## GaMgNiRu (space group F-43m, cubic)
r²SCAN+rVV10 results
DOS within ~0.2 eV of EF: 0.371 states/eV per atom
mean carrier speed at the Fermi energy: 6.015 10⁵ m/s

## AgCd2Cu3I8 (space group C2, monoclinic)
r2SCAN results
E_form: -0.57 eV per atom